Simulation summary

crystal; symmetry; case; functional; remark; result
CsHg2; Imma; r2SCAN-optimized geometry with lattice parameters a < b < c; LAK + Boltzmann transport with a constant mean free path; not checked against measurements; "[ρ(B) − ρ(0)]/ρ(0) (orbital, B ⊥ J, mean of three axes, Bλ = 100 T nm) 2.6 %; [ρ(B) − ρ(0)]/ρ(0) (orbital, B ⊥ J, mean of three axes, Bλ = 1000 T nm) 51 %; longitudinal orbital MR (three-axis average, field × mean free path = 100 T nm) 1.6 %; longitudinal orbital MR (three-axis average, field × mean free path = 1000 T nm) 24 %"
an adlayer of atomic Br on Al-terminated γ-TiAl(110); -; 1.37 nm² cell; RPBE//rev-vdW-DF2; not checked against measurements; "average formation energy per adsorbate at a coverage of 0.7 nm⁻², relative to gas-phase Br2 -1.61 eV; average formation energy per adsorbate at a coverage of 2.9 nm⁻², relative to gas-phase Br2 -1.59 eV"
rhodium aluminide; Pm-3m; free-standing 0.57 nm diameter [111] nanowire, longitudinal transport at 300 K, one 10-atom Al5Rh5 unit per period; PBEsol + non-self-consistent spin-orbit coupling on rescaled r2SCAN geometries; "not checked against measurements; gapped, so only thermal carriers conduct and the value is very unsure"; "ballistic conductance 1.03 G₀; specific ballistic conductance G_b/A 0.312 ×10¹⁵ S/m²; Sharvin conductance per unit area relative to the bulk value 0.726; bulk-normalized conductivity (CRTA, same τ as bulk) 0.233"
RhCl3 + BH3 → RhHCl2 + BH2Cl (gas-phase ligand exchange); -; -; transition-state theory with Eckart tunneling on ωB97M-V//ωB97X-D3(BJ); "not checked against measurements; in ωB97M-V at 300 °C it's limited by collisions, so only an upper bound; a ground state's spin is unsure; part of the path wasn't followed, so the barrier may be higher; needs a change of spin, so may be far slower; overstated, as the saddle lies below the reactants"; "log10 of the ratio of the singlet-path reaction rate to the collision rate at 100 °C in the high-pressure limit 0.0; log10 of the ratio of the singlet-path reaction rate to the collision rate at 200 °C in the high-pressure limit 0.0; log10 of the ratio of the singlet-path reaction rate to the collision rate at 300 °C in the high-pressure limit 0.0; log10 of the ratio of the singlet-path reaction rate to the collision rate at 400 °C in the high-pressure limit 0.0"
gaseous Cu(CO)⁻; -; in loosely held pieces, anion of: carbonylcopper; ωB97M-V//ωB97X-D3(BJ); a ground state's spin is unsure; spin multiplicity of the lowest electronic state 1
single Pd atom on suspended 1H-MoS2 monolayer with a 21.8° 5-7 tilt grain boundary having S-S bonds; -; adsorption site, 120-atom periodic sheet; r2SCAN+rVV10; "the cell has a second, opposite boundary; the spin state depends on the k-mesh"; "highest occupied level relative to vacuum on the atom side -5.50 eV; lowest unoccupied level relative to vacuum on the atom side -5.44 eV"
neutral S atom interacting with a neutral La atom in vacuum; -; spin-polarized (unrestricted), lowest state found; scalar-relativistic r2SCAN; -; "⟨S²⟩(R = 1.2 Å) 3.75; ⟨S²⟩(R = 1.3 Å) 3.76; ⟨S²⟩(R = 1.4 Å) 0.96; ⟨S²⟩(R = 1.5 Å) 0.98; ⟨S²⟩(R = 1.6 Å) 0.76; ⟨S²⟩(R = 1.8 Å) 0.75"
elementary step CF2* + * → CF* + F* on Rh(111); -; -; RPBE//rev-vdW-DF2; not checked against measurements; ΔE of reaction with adsorbates at infinite separation -0.57 eV
amorphous-like RuO2 layer on Ru(0001) with 3.8 surface OH per nm² (modelling Ru's native oxide); -; "HfCl4 adsorbed on a full inhibitor layer of acetylacetone (enol) (bound by Hacac + OH* → C5H7O2* + H2O; 2.5 per nm²), less one molecule per cell,, 1.57 nm² supercell"; transition-state theory on rev-vdW-DF2//r2SCAN+rVV10; "not checked against measurements; its electronic state is in doubt; one patch of a glass that a learned potential made; with estimated vibrations"; "activation energy of non-dissociative desorption at 250 °C (Arrhenius) 1.58 eV; log10 of the rate coefficient for molecular desorption in s⁻¹ at 150 °C -0.1; log10 of the rate coefficient for molecular desorption in s⁻¹ at 250 °C 3.5; log10 of the rate coefficient for molecular desorption in s⁻¹ at 350 °C 5.9"
elementary step CH3CC* + O* → CH2CC* + OH* on Co(0001); -; -; RPBE//rev-vdW-DF2; not checked against measurements; ΔE of reaction with adsorbates at infinite separation 0.70 eV
Al-substituted Pbca Hf0.5Zr0.5O2 (antipolar orthorhombic), Al/(all cations) = 6.25%, compensating O vacancy site fraction = 1.56%; -; coherent with the (111) plane of the polar phase at -1% biaxial strain, in its own most stable orientation, one SQS supercell (Hf15Zr15Al2O63); r2SCAN+rVV10; not checked against measurements; total energy difference with respect to the Pca2_1 ferroelectric film -0.5 meV per formula unit
gas-phase reaction Si(OiPr)4 → Si(OiPr)3 + OiPr; -; -; a collision-limit estimate on ωB97M-V//PBE0-D3(BJ); not checked against measurements; "upper-bound log10 k(p→∞) at 200 °C, with k in s⁻¹ -38.0; upper-bound log10 k(p→∞) at 300 °C, with k in s⁻¹ -27.6; upper-bound log10 k(p→∞) at 400 °C, with k in s⁻¹ -20.3"
gaseous GaCl(NMe2); -; name: chloro(dimethylamido)gallium; CCSD(T)//ωB97X-D3(BJ); not checked against measurements; "vertical IP 8.57 eV; ionization energy (adiabatic) 7.22 eV; vertical first electron affinity 1.76 eV; electron affinity (adiabatic) 2.37 eV; anion vertical electron detachment energy (VEDE) 2.96 eV"
amorphous mixed oxide of indium, gallium and zinc in the atomic proportions 1:2:1; -; O atom (bonded to 2 Ga and 1 Zn at 1.79 to 1.96 Å), quenched, defect-free, sample ID 4; r2SCAN with semicore states; "such values missed their lab check; a learned potential made the glass"; electric quadrupole coupling constant C_Q of the O-17 nucleus 4.74 MHz
a-Si3N4 with an areal density of 4.3 per nm² for NH2 and 4.3 per nm² for NH; -; "tricarbonyl(trimethylenemethane)ruthenium adsorbed on a full inhibitor layer of HCOOH (bound by HCOOH + NH2* → CHO2* + NH3; 4.3 per nm²), 1.16 nm² supercell"; transition-state theory on HSE06-D3(BJ)//r2SCAN+rVV10; "not checked against measurements; one patch of a glass that a learned potential made; the slab has a lower form; with estimated vibrations"; "activation energy of non-dissociative desorption at 250 °C (Arrhenius) 0.54 eV; log10 of the rate coefficient for molecular desorption in s⁻¹ at 150 °C 11.1; log10 of the rate coefficient for molecular desorption in s⁻¹ at 250 °C 12.4"
splitting of surface-bound (CH3)3CNH2 into surface-bound CH3C(CH3)CH3 and NH2 on the nitrogen-terminated (10-11) face of the epsilon phase of TaN; -; -; harmonic transition-state theory on r2SCAN+rVV10//rev-vdW-DF2; "the same calculation in rev-vdW-DF2 missed its lab check on barriers; further bonds break past the saddle"; "log10 of the forward rate coefficient in s⁻¹ at 200 °C 1.7; log10 of the forward rate coefficient in s⁻¹ at 300 °C 3.8; log10 of the forward rate coefficient in s⁻¹ at 400 °C 5.3; log10 k_b (s⁻¹ per site, unit coverages) at 300 °C -6.7; log10 of the reactive sticking coefficient at 300 °C 0.0"